Simulation summary

Cr migration by the interstitial mechanism in HfO2 (polar orthorhombic, charge +3, unpaired electrons: 3) was studied in RPA+ on HSE06's orbitals (remark: this method missed its lab check), where its diffusion barrier along [0 0 1] equals 3.40 eV.